Computed values

Compound & Space group & Functional & Remark & Result \\
\hline
cesium titanium fluoride (Cs3TiF7) & #127 & r²SCAN & - & theoretical minimum vertical gap between the valence and conduction bands 3.61 eV \\
calcium neodymium plutonium nitride (Ca3Nd2PuN6) & #12 & r²SCAN & 4f levels left out & theoretical minimum vertical gap between the valence and conduction bands 0.69 eV \\
cesium lithium lanthanum sulfide (CsLiLa2S4) & #63 & HSE06 & - & theoretical minimum vertical gap between the valence and conduction bands 2.89 eV; theoretical band gap with SOC 2.84 eV \\
CsN3O4 & #29 & HSE06 & - & theoretical minimum vertical gap between the valence and conduction bands 4.60 eV; theoretical band gap with SOC 4.60 eV \\
rubidium indium thorium telluride (Rb3InTh2Te6) & #12 & r²SCAN+rVV10 & - & theoretical minimum vertical gap between the valence and conduction bands 0.84 eV; theoretical band gap with SOC 0.57 eV \\
thallium manganese tin telluride (Tl2MnSnTe4) & #121 & HSE06 & - & theoretical minimum vertical gap between the valence and conduction bands 0.94 eV; theoretical band gap with SOC 0.79 eV \\
sodium scandium uranium nitride (Na3ScU2N6) & #12 & HSE06 & - & theoretical minimum vertical gap between the valence and conduction bands 2.76 eV; theoretical band gap with SOC 2.37 eV; theoretical smallest same-k valence-to-conduction gap with SOC 2.54 eV \\
potassium barium neptunium sulfide (K3Ba2NpS6) & #12 & r²SCAN+rVV10 & - & theoretical minimum vertical gap between the valence and conduction bands 0.81 eV; theoretical band gap with SOC 0.81 eV \\
lutetium gold sulfide (LuAuS2) & #194 & HSE06 & - & theoretical minimum vertical gap between the valence and conduction bands 2.77 eV; theoretical band gap with SOC 2.31 eV; theoretical smallest same-k valence-to-conduction gap with SOC 2.61 eV \\
Na6SbO5I & F-43m & r²SCAN & - & theoretical minimum vertical gap between the valence and conduction bands 2.00 eV; theoretical band gap with SOC 1.96 eV \\
barium yttrium manganese oxide (Ba5Y8Mn4O21) & #87 & HSE06 & - & theoretical minimum vertical gap between the valence and conduction bands 3.32 eV \\
C16H32N8O4PtS4 & #2 & HSE06 & - & theoretical minimum vertical gap between the valence and conduction bands 3.59 eV; theoretical band gap with SOC 3.62 eV; theoretical smallest same-k valence-to-conduction gap with SOC 3.62 eV \\
C12H20Si2 & #20 & HSE06 & - & theoretical minimum vertical gap between the valence and conduction bands 6.06 eV; theoretical band gap with SOC 6.05 eV \\
Mn3PSe8 & #166 & HSE06 & - & theoretical minimum vertical gap between the valence and conduction bands 0.23 eV \\
potassium magnesium manganese fluoride (K3Mg2MnF9) & #164 & HSE06 & - & theoretical minimum vertical gap between the valence and conduction bands 5.85 eV \\
Bi3Mn2Sb3O14 & #166 & HSE06 & - & theoretical minimum vertical gap between the valence and conduction bands 2.87 eV; theoretical band gap with SOC 2.29 eV \\